Task: estimate the ωB97M-V//ωB97X-D3(BJ) result for electron-impact ion-pair formation from gas-phase P(O)H giving PH⁺ and O⁻ (remark: not checked against measurements).
Answer: minimum energy thermochemically required for the reaction at 0 K 14.43 eV